Task: estimate the r2SCAN+rVV10 with HSE06 band edges result for BeCd3Te4 (No. 121).
Answer: p type limit above valence band -0.45 eV and n type limit below conduction band 0.30 eV